Calculated properties

Task: estimate the r²SCAN result for a complex of a beryllium substitutional on gallium and a lithium substitutional on gallium in beta-Ga₂O₃ (C2/m) (remark: the host may rearrange around Be_Ga–Li_Ga(+1)).
Answer: transition level above valence band (+1/0) 0.18 eV

Task: estimate the r2SCAN+rVV10 with HSE06 band edges result for Mo vacancy in MoS2 (P63/mmc) (remark: The perfect crystal gains by a distortion that a defect or a carrier set off in another calculation, so it is probably unstable at 0 K, and these numbers are for the undistorted form).
Answer: transition level above valence band (0/-1) 0.76 eV, transition level below conduction band (0/-1) 0.99 eV, transition level above valence band (-1/-2) 1.27 eV, transition level below conduction band (-1/-2) 0.47 eV, transition level above valence band (-2/-4) 1.30 eV and transition level below conduction band (-2/-4) 0.45 eV

Q: What does HSE06 give for a phosphorus substitutional on selenium in Th₂Se₅ (Pbcn) (8d site (0.13, 0.39, 0.12))?
A: The transition level above valence band (0/-1) is 0.00 eV and the transition level below conduction band (0/-1) is 1.36 eV.

Task: estimate the r2SCAN+rVV10 with HSE06 band edges result for a nitrogen substitutional on tellurium in Ba₂GeTe₂Se₂ (P2₁/m) (atomic position 2e: 0.61, 0.25, 0.91).
Answer: transition level above valence band (+1/-1) 0.74 eV and transition level below conduction band (+1/-1) 0.81 eV

Q: What does DD-RSH-CAM give for a magnesium substitutional on lithium in Cs₂LiScCl₆ (R-3m) (remark: further charges may be stable)?
A: The transition level above valence band (+1/0) is 6.15 eV and the transition level below conduction band (+1/0) is 1.63 eV.

Q: What does HSE06 give for a niobium substitutional on tungsten in AgInW₂O₈ (P2/c) (remark: further charges may be stable)?
A: The transition level above valence band (0/-1) is 0.68 eV and the transition level below conduction band (0/-1) is 2.84 eV.

Task: estimate the HSE06 result for O vacancy in Ca2V2O7 (C2/m) (site 2c at 0 0 0.5) (remark: further charges may be stable).
Answer: transition level above valence band (+2/+1) 3.65 eV, transition level below conduction band (+2/+1) 1.12 eV, transition level above valence band (+1/0) 4.24 eV and transition level below conduction band (+1/0) 0.53 eV

Task: estimate the r2SCAN with HSE06 band edges result for a vacancy on the oxygen sublattice in SrCu₂O₂ (I4₁/amd) (remark: further charges may be stable).
Answer: transition level above valence band (+2/+1) 0.55 eV, transition level below conduction band (+2/+1) 2.64 eV, transition level above valence band (+1/0) 0.96 eV, transition level below conduction band (+1/0) 2.23 eV, transition level above valence band (0/-2) 3.14 eV and transition level below conduction band (0/-2) 0.05 eV